Simulation summary

Compound; Space group; System; Functional; Result; measured
Cs4SnSiP4; I222; -; DFT (r2SCAN); formation enthalpy -0.55 eV per atom; -
GaRhO3; R3m; temperature: 300; DFT (r2SCAN); "κ_L along the highest-κ direction at 300 K (r2SCAN, BTE) 78.30 W/m-K; mean κ_lat at 300 K with no phonon–isotope scattering (r2SCAN phonon BTE) 66.13 W/m-K; τ_4ph⁻¹/τ_tot⁻¹ for heat-carrying modes (r2SCAN-BTE, T = 300 K) 5 %; MFP below which phonons contribute 50% of κ_lat at 300 K (r²SCAN, BTE) 140.7 nm"; -
Rb₆Cd₈O₁₁; C2/c; temperature: 300; Boltzmann equation in r²SCAN; "mean relative phonon linewidth at 300 K (r2SCAN) 4.7 %; r2SCAN coherence fraction κ_C/(κ_P + κ_C) at 300 K 44 %"; -
VIr₂B₂; Cc; -; DFT (r2SCAN); formation enthalpy -0.40 eV per atom; -
KI₃Cl₂; C2; -; r²SCAN+rVV10; total (electronic + ionic) dielectric constant 7.7; -
CuCdSi3As5; P1; -; hybrid DFT (HSE06); volume per atom 21.9 Å³ per atom; -
NaTl₂GaF₆; R3̄m; -; hybrid DFT (HSE06); calculated min. direct gap 6.05 eV; -
HgTaS₂; Pmc2₁; wavelength: 1200, thickness: 10; r²SCAN+rVV10; polarization contrast in reflectance at 1200 nm 46 points; -
K₂NiTe₄; I4/m; -; r²SCAN+rVV10; volume per atom 34.8 Å³ per atom; -
CsSnH₃; R3m; -; r²SCAN+rVV10; formation enthalpy -0.14 eV per atom; -
CuMo₃Te₃I; P1̄; -; r²SCAN+D4; net magnetization 0.00 Bohr magnetons per atom; -
CsVTeO6; Ima2; -; DFT (r2SCAN); "density ρ 5.27 g cm⁻³; E_compound − E_competing phases -31 meV atom⁻¹; cohesive energy 4.63 eV per atom"; -
dicesium tin hexaiodide double perovskite; -; -; r²SCAN+rVV10; m_e* 0.23 mₑ; -
Ni₄Be₃Si₃; P3m1; -; DFT (r2SCAN); net magnetization 0.00 Bohr magnetons per atom; -
Ti4GaAlN2; P-6m2; -; DFT (r2SCAN); "ω_log (r2SCAN) 31.2 meV; r2SCAN-calculated λ × mean-squared phonon energy 467 meV²"; -
NbMoIrPt; Pmm2; -; DFT (LDA); "density ρ 16.02 g cm⁻³; D(E_F) 0.69 per eV per atom"; -
PbSb2O6-type CaSb2O6; P-31m; window: 600 1400; DFT (r2SCAN); "position of the strongest Raman peak between 600 and 1400 cm⁻¹ 664 cm-1; Raman efficiency of the most intense line between 600 and 1400 cm⁻¹ 273.5 10⁻⁹ per cm and steradian; total Raman scattering efficiency in the 600–1400 cm⁻¹ range (excluding LO modes) 288.4 10⁻⁹ per cm and steradian; integrated intensity of the strongest Raman peak between 600 and 1400 cm⁻¹ relative to the whole spectrum 83 %; highest Γ-point phonon frequency without LO–TO splitting 665 cm-1"; -
rock-salt cadmium(II) telluride; -; -; DFT (PBEsol); "clean-limit coherence length 58 nm; twice the first moment of the Eliashberg function α²F(ω) 53 meV²; relative width of the superconducting gap distribution on the Fermi surface 78 %; λ_L (clean limit) 71 nm; logarithmically averaged phonon energy ħω_log 5.0 meV; pair-breaking current density in the absence of defects 35 MA/cm²"; -
Os₂Ge₃; Pbcn; -; r²SCAN+rVV10; formation enthalpy -0.07 eV per atom; -
LiTlO₂; Fd3̄m; -; DFT (r2SCAN); formation enthalpy -1.23 eV per atom; -
NbSbO4; P-1; -; DFT (r2SCAN); calculated band gap 2.52 eV; NbSbO4 (Pna21): band gap = 3.12 eV (powder)
Y₃NiGa₅; P6̄2m; -; DFT (r2SCAN); formation enthalpy -0.74 eV per atom; -
Cs₂Cd₆As₅; Imm2; -; DFT (r2SCAN); intermediate-to-minimum plasma frequency ratio 3.5; -
Pd₂TeI₂; I4₁/amd; -; r²SCAN+rVV10; volume per atom 40.9 Å³ per atom; -